Calculated properties

Task: estimate the r²SCAN result for PbLaO2Cl (P21/m).
Answer: theoretical density 6.00 g/cm3, energy relative to competing phases 27 meV/atom and cohesive energy 5.33 eV/atom

Task: estimate the PBEsol result for LiYCu2P2 (P-3m1).
Answer: electrical resistivity at 300 K 28 uOhm cm

Q: What does r²SCAN+rVV10 give for monoclinic Cd(NO₃)Br (P2₁, monoclinic)?
A: The energy relative to competing phases is 39 meV/atom.

Task: estimate the r²SCAN result for SrCuTeF (P21/m).
Answer: theoretical density 5.97 g/cm3, energy relative to competing phases 4 meV/atom and cohesive energy 4.33 eV/atom

Q: What does r²SCAN+rVV10 give for tetragonal BaCaSb (I4/mmm, tetragonal)?
A: The total magnetic moment per atom is 0.0 μB/atom.

Task: estimate the r²SCAN result for trigonal Th₂SiH₃ (P-3m1, trigonal).
Answer: total magnetic moment per atom 0.0 μB/atom

Task: estimate the PBE result for hexagonal YNb₃O₆ (P-62m, hexagonal).
Answer: total magnetic moment per atom 0.0 μB/atom

Q: What does PBEsol give for ScO (Fm-3m)?
A: The ρ(300 K) for 8 nm × 8 nm wire is 31.0 uOhm cm.

Measurements on SrF2 (Fm-3m) find a density of 4.24 g/cm³ (fluorite).
Task: estimate the r²SCAN result for cubic strontium difluoride.
Answer: theoretical density 4.31 g/cm3 and energy relative to competing phases -873 meV/atom

Task: estimate the r²SCAN result for tetragonal Sc₂ZrIn (P4/mmm, tetragonal).
Answer: theoretical density 5.34 g/cm3, energy relative to competing phases 44 meV/atom, cohesive energy 4.35 eV/atom and DOS(EF) 0.68 per eV per atom

Experimentally, LaRhO3 (Pnma) has a band gap of 1.6 eV (perovskite, approximate value).
Q: What does HSE06 give for perovskite lanthanum rhodium oxide?
A: The computed E_gap is 2.1 eV.

Q: What does the Bethe-Salpeter equation (on r²SCAN's bands) give for RbCO2N6 (P-1)?
A: The total oscillator strength per unit volume of the lowest-energy bright exciton is 0.43 per nm³, the exciton singlet–triplet splitting is 654.7 meV, the oscillator strength of the first bright exciton along its strongest polarization direction is 1.3 per nm³, the BSE-calculated electron–hole binding energy of the lowest-lying spin-singlet exciton is 2.278 eV and the energy of the first bright exciton relative to the lowest singlet is 371 meV.